{"compound": "Li2AgP (lithium silver phosphide)", "space_group": "#194", "system": "(0001) facet, 11.5-Å-thick slab", "method": "r2SCAN", "remark": "doubtful: it includes the strain energy of another functional's geometry", "surface energy σ [J/m2]": 0.51}
{"compound": "Ni2B (nickel boride)", "space_group": "#140", "system": "(101) facet, 4.8-Å-thick slab", "method": "PET-OMat-S (machine-learned potential)", "surface energy σ [J/m2]": 2.25}
{"compound": "ordered Hf0.5Ti0.5O2", "space_group": "#113", "system": "(100) facet, 9.3-Å-thick slab", "method": "MACE-MPA-0 (machine-learned potential)", "surface energy σ [J/m2]": 0.79}
{"compound": "chalcopyrite CuInSe2", "space_group": "I-42d", "system": "(110) surface, 12.2 Å film", "method": "r2SCAN", "remark": "doubtful: it includes the strain energy of another functional's geometry", "surface energy σ [J/m2]": 0.42}
{"compound": "TiRuO4 (titanium ruthenium oxide)", "space_group": "#113", "system": "(100) facet, 7.0-Å-thick slab", "method": "MACE-MPA-0 (machine-learned potential)", "surface energy σ [J/m2]": 0.95}
{"compound": "Al2Ti4CN", "space_group": "#164", "system": "(11-20) facet, 7.6-Å-thick slab", "method": "LDA", "remark": "doubtful: it includes the strain energy of another functional's geometry", "surface energy σ [J/m2]": 2.68}
{"compound": "ordered PbS0.5Se0.5", "space_group": "#166", "system": "(11-20) facet, 4.2-Å-thick slab", "method": "revPBE", "remark": "doubtful: it includes the strain energy of another functional's geometry", "surface energy σ [J/m2]": 0.10}
{"compound": "intermetallic Ir2Pd3", "space_group": "#71", "system": "(001) facet, 20.3-Å-thick slab", "method": "PET-OMat-S (machine-learned potential)", "surface energy σ [J/m2]": 1.63}
{"compound": "InGa5As6 (indium gallium arsenide)", "space_group": "#157", "system": "(10-10) facet, 12.1-Å-thick slab", "method": "SevenNet-l3i5 (machine-learned potential)", "surface energy σ [J/m2]": 0.47}
{"compound": "delafossite PdCoO2", "space_group": "R-3m", "system": "(10-10) surface, 4.1 Å film", "method": "PBE", "surface energy σ [J/m2]": 1.43}
{"compound": "BaSrO2", "space_group": "P4/mmm", "system": "(110) surface, 8.2 Å film", "method": "PBE+D4", "remark": "doubtful: it includes the strain energy of another functional's geometry", "surface energy σ [J/m2]": 0.50}
{"compound": "orthorhombic PtSi", "space_group": "Pnma", "system": "(001) surface, 11.8 Å film", "method": "PBE", "remark": "doubtful: it includes the strain energy of another functional's geometry", "surface energy σ [J/m2]": 1.49}
{"compound": "NbCoPb", "space_group": "F-43m", "system": "(110) surface, 6.3 Å film", "method": "MACE-MPA-0 (machine-learned potential)", "surface energy σ [J/m2]": 1.47}
{"compound": "β-ThCl4", "system": "(110) facet, 14.9-Å-thick slab", "method": "r2SCAN", "surface energy σ [J/m2]": 0.30}
{"compound": "PtNiGeSi", "space_group": "Pmc21", "system": "(010) surface, 5.9 Å film", "method": "PBE", "remark": "doubtful: it includes the strain energy of another functional's geometry", "surface energy σ [J/m2]": 1.61}
{"compound": "Li4BaP2 (lithium barium phosphide)", "space_group": "#141", "system": "(110) facet, 6.6-Å-thick slab", "method": "PBEsol", "surface energy σ [J/m2]": 0.65}